{"compound": "wurtzite AlN", "space_group": "P63mc", "system": "Ti on Al's site next to Zn on Al's site, charge +1, spin 1/2, about Cs symmetry, nucleus: Al with 4 N at 1.87 to 1.91 Å, 1.91 Å from the atom with the most spin", "method": "HSE06", "remark": "the isotropic part lacks core polarization", "isotropic ²⁷Al hyperfine coupling a [MHz]": -24.6, "axial ²⁷Al hyperfine coupling b (A∥ = a + 2b) [MHz]": 1.28}
{"compound": "corundum (Al2O3)", "system": "point defect Mo_{Al}, charge 0, spin 3/2, about C3 symmetry, nucleus: Al with 6 O at 1.82 to 1.99 Å, 3.27 Å from the atom with the most spin, mean of 3 alike", "method": "PBEsol on HSE06 geometries", "remark": "the isotropic part lacks core polarization", "isotropic ²⁷Al hyperfine coupling a [MHz]": 6.79, "axial ²⁷Al hyperfine coupling b (A∥ = a + 2b) [MHz]": 0.69}